GeSiO₄ [I4₁md, no. 109] / GGA-PBEsol / average electronic part of the relative permittivity 3.873 / n_avg (long-wavelength limit, mean over directions) 1.968 / extraordinary minus ordinary refractive index 0.069